DFT results

At the r²SCAN level, Mg3Be2Si5N10 (space group #1) shows a density of 3.19 g/cm3 and a crystal binding energy relative to isolated atoms of 5.51 eV atom⁻¹.